First-principles data

compound & space group & system & theory & result \\
\hline
rhombohedral LaGaO3 & R-3c & electrons & HSE06+SOC & absolute Seebeck coefficient S(T = 900 K) at doping level N = 1e+18 cm⁻³ -543 uV/K; absolute Seebeck coefficient S(T = 900 K) at doping level N = 1e+19 cm⁻³ -347 uV/K; absolute Seebeck coefficient S(T = 900 K) at doping level N = 1e+20 cm⁻³ -167 uV/K \\
BiInS$_{3}$ & Pnma, no. 62 & mobile holes (h⁺) & HSE06+SOC & absolute Seebeck coefficient S(T = 900 K) at doping level N = 1e+18 cm⁻³ 804 uV/K; absolute Seebeck coefficient S(T = 900 K) at doping level N = 1e+19 cm⁻³ 606 uV/K; absolute Seebeck coefficient S(T = 900 K) at doping level N = 1e+20 cm⁻³ 408 uV/K; absolute Seebeck coefficient S(T = 900 K) at doping level N = 1e+21 cm⁻³ 218 uV/K \\